Compound & System & Method & Remark & Result \\
\hline
α-cristobalite SiO$_2$(101) slab terminated by 4.9 single Si–OH groups per nm² of surface & etch step (*O)3Si(OH) + HCOOH(g) → (*O)2Si(OCHO)(OH) + *OH (HCOOH breaking the Si-O back bond), computational cell spanning 1.63 nm² in the surface plane & r²SCAN+rVV10 & so low a frequency is only rough & lower limit on the imaginary-mode frequency ν$_i$ at the saddle point 69 1/cm \\
hydrogen-covered (110) surface of silicon & reaction GeH3SiH3(g) + H* → SiH3* + GeH4(g) (exchange with a surface group; the molecule's Si atom gives one of its own H atoms to the leaving group, and takes the surface's) at a surface Si atom, calculated in a cell of 1.25 square nanometers & r²SCAN+rVV10 & so low a frequency is only rough & lower limit on ν$_i$ of the TS imaginary mode 65 1/cm \\
amorphous Si$_3$N$_4$ surface with 4.3 NH$_2$ nm⁻² and 4.3 NH nm⁻² & reaction NH2* + Hacac → acac* + NH3 (Hacac = acetylacetone (enol)), cell footprint 1.16 nm² & r²SCAN+rVV10 & one patch of a glass that a learned potential made; the slab has a lower form & lower bound on the saddle-point imaginary frequency 111 1/cm; zero-point energy of the transition state less that of the separated reactants 0.07 eV \\